crystal; space group; method; result
Pt2Al3; P-3m1; DFT (LDA); density of states within about 0.2 eV of the Fermi level 0.170 states/eV per atom
fcc La; Fm-3m; DFT-PBE; "density of states within about 0.2 eV of the Fermi level 1.803 states/eV per atom; mean Fermi velocity 4.488 10⁵ m/s"